First-principles data

We ran HISS on a sheet of gallium sesquisulfide (Ga2S3) in Cmc21, orthorhombic (thickness 1 layer) and found that its IP is 7.69 eV.

We ran PET-MAD-S 1.6 (machine-learned potential) on a neutral native Te interstitial (Te_{i}) in ordered ZnSe0.25Te0.75 in P-43m, cubic (32-atom simulation cell, with respect to the elemental phases) and found that its formation energy E_f is 2.50 eV.

When a substitutional S impurity at the Se site (SSe) (site 1 of 4) in 4H(a)-tantalum diselenide (on 1 of 24 sublattice sites) is calculated with PET-OMAD-S (machine-learned potential) (remark: doubtful: it includes the strain energy of another functional's geometry), the energy of substitution is -0.43 eV.

When a Mn3BaAs3(0001) slab in P63/m, hexagonal (10.2 Å thin film) is calculated with DFT-PBEsol, the vacuum work function is 3.98 eV.

We ran DFT-r2SCAN on a neutral missing Au atom (VAu) (site 2 of 3) in Sn3AgAu4Sr2 in P-4m2, tetragonal (30-atom simulation cell, with respect to the elemental phases) and found that its formation energy E_f is 0.75 eV.

We ran DFT-r2SCAN on Ti4La3LiO12 in Cm, monoclinic and found that its a-axis lattice constant is 7.807 Å, its length of lattice vector b is 7.734 Å and its unit cell dimension c is 7.841 Å.

When a ZnSc2N(001) slab in Cmcm, orthorhombic (13.3 Å thin film) is calculated with DFT-HSE06, the calculated electronic band gap is 0.00 eV.

We ran DFT-HSE06 on a Pd2GdSi(100) slab in Pnma, orthorhombic (3.7 Å thin film) and found that its calculated electronic band gap is 0.00 eV.